Simulation summary

Calculations on Ca6HfSe2S6 (Fm-3m) with PET-OMAD-S (machine-learned potential) yield a Hill shear modulus of 31.05 GPa, a Young's modulus E in the Hill approximation of 77.53 GPa, an elastic stiffness coefficient c11 of 110.9 GPa, an elastic stiffness coefficient c12 of 21.60 GPa, an elastic stiffness coefficient c44 of 24.27 GPa and a highest phonon frequency at q = 0 for the cell used in the calculation of 303.3 cm-1.

Calculations on Sc4SnBi (Imma) with MACE-MPA-0 (machine-learned potential) yield a Hill shear modulus of 32.04 GPa, a Young's modulus E in the Hill approximation of 80.32 GPa, a highest phonon frequency at q = 0 for the cell used in the calculation of 202.4 cm-1, an alloy formation enthalpy from the P4/nmm parent compounds Sc₂Sn and Sc₂Bi of -0.471 meV per atom, a Poisson's ratio from the Hill-averaged bulk and shear moduli of 0.253 and a v_L (polycrystal) of 4.100 km/s.

Calculations on Mg₂MnCl₆ (C2/m) with rVV10 yield a Hill shear modulus of 12.83 GPa, a Young's modulus E in the Hill approximation of 32.87 GPa, a highest spin moment of any atom of 4.481 μ_B and a Poisson's ratio from the Hill-averaged bulk and shear moduli of 0.281.

Calculations on Y₆RuSb₂ (P-62m) with PET-MAD-S 1.6 (machine-learned potential) yield a Hill shear modulus of 33.01 GPa, a Young's modulus E in the Hill approximation of 83.37 GPa, an elastic stiffness coefficient c11 of 99.96 GPa, an elastic stiffness coefficient c12 of 42.50 GPa, an elastic stiffness coefficient c13 of 39.87 GPa and an elastic stiffness coefficient c33 of 85.07 GPa.

Calculations on ordered Nb₅Mo₀.₅W₀.₅ (C2/m) with PET-MAD-S 1.6 (machine-learned potential) yield a Hill shear modulus of 23.18 GPa, a Young's modulus E in the Hill approximation of 65.42 GPa, a highest phonon frequency at q = 0 for the cell used in the calculation of 198.6 cm-1, an alloy formation enthalpy from the P-3m1 parent compounds Nb₅Mo and Nb₅W of 0.839 meV per atom, a Poisson's ratio from the Hill-averaged bulk and shear moduli of 0.411 and a v_L (polycrystal) of 4.035 km/s.

Calculations on NaHClBr (Cm) with PET-OMAD-S (machine-learned potential) yield a Hill shear modulus of 2.29 GPa, a Young's modulus E in the Hill approximation of 6.48 GPa, a Poisson's ratio from the Hill-averaged bulk and shear moduli of 0.415, a v_L (polycrystal) of 2.644 km/s, a polycrystalline transverse sound velocity of 1.009 km/s and a Θ_D (elastic) of 115.5 K.

With MACE-MPA-0+D3(BJ) (machine-learned potential), we obtain for AgCdGaTe₃ (Cm) a Hill shear modulus of 11.88 GPa, a Young's modulus E in the Hill approximation of 32.59 GPa, a Poisson's ratio from the Hill-averaged bulk and shear moduli of 0.371, a v_L (polycrystal) of 3.151 km/s, a polycrystalline transverse sound velocity of 1.427 km/s and a Θ_D (elastic) of 151.0 K.

Calculations on Pd₅Sn (R32) with SevenNet-l3i5 (machine-learned potential) yield a Hill shear modulus of 35.05 GPa, a Young's modulus E in the Hill approximation of 97.98 GPa, an elastic stiffness coefficient c11 of 210.5 GPa, an elastic stiffness coefficient c12 of 148.4 GPa, an elastic stiffness coefficient c13 of 119.7 GPa and an elastic stiffness coefficient c33 of 238.4 GPa.

With DFT-PBEsol, we obtain for Na₂LiCoH₆ (Fm-3m) a Hill shear modulus of 36.55 GPa, a Young's modulus E in the Hill approximation of 85.82 GPa, an elastic stiffness coefficient c11 of 83.94 GPa, an elastic stiffness coefficient c12 of 23.84 GPa and an elastic stiffness coefficient c44 of 41.66 GPa.

Calculations on ordered Mg₀.₂Zn₀.₈S₀.₈Se₀.₂ (Imm2) with MACE-MPA-0 (machine-learned potential) yield a Hill shear modulus of 27.07 GPa, a Young's modulus E in the Hill approximation of 71.22 GPa, a Poisson's ratio from the Hill-averaged bulk and shear moduli of 0.316, a v_L (polycrystal) of 5.133 km/s, a polycrystalline transverse sound velocity of 2.665 km/s and a Θ_D (elastic) of 319.4 K.

Calculations on RhAsTe (P213) with DFT-HSE06 yield a Hill shear modulus of 90.19 GPa, a Young's modulus E in the Hill approximation of 221.8 GPa, an elastic stiffness coefficient c11 of 292.8 GPa, an elastic stiffness coefficient c12 of 58.54 GPa, an elastic stiffness coefficient c44 of 75.64 GPa and a Poisson's ratio from the Hill-averaged bulk and shear moduli of 0.230.

Calculations on TiBi₄ (P4/mcc) with PET-OMat-S (machine-learned potential) (remark: doubtful: it relaxed to a cell whose proportions differ from the given one's by over 8%) yield a Hill shear modulus of 12.05 GPa, a Young's modulus E in the Hill approximation of 32.04 GPa, an elastic stiffness coefficient c11 of 42.71 GPa, an elastic stiffness coefficient c12 of 11.25 GPa, an elastic stiffness coefficient c13 of 30.53 GPa and an elastic stiffness coefficient c33 of 91.96 GPa.